Calculated properties

formula, space group, system, theory, result
Cr3Al4, "I4/mmm, tetragonal", "neutral Al vacancy (V(Al)) (next to 8 Al and 6 Cr), 35-atom supercell, Cr-rich conditions", SevenNet-l3i5 (machine-learned potential), formation energy 1.05 eV
KAuSe (010), "Cmcm, orthorhombic", t_film = 8.1 Å, WC, electron affinity 2.35 eV